Simulation summary

Calculations on Li2HfF6 (P-31m) with r2SCAN yield a Fröhlich polaron binding energy Ep (hole) of 716 meV and a large-polaron binding energy for electrons of 713 meV.

Calculations on holes in the valence band of Ti₂Pr₂O₅S₂ (I4/mmm) with HSE06 yield a peak τ-scaled power factor σS²/τ at 300 K of 11 ×10¹⁰ W/(m K² s), a peak τ-scaled power factor σS²/τ at 600 K of 23 ×10¹⁰ W/(m K² s) and a peak τ-scaled power factor σS²/τ at 900 K of 43 ×10¹⁰ W/(m K² s).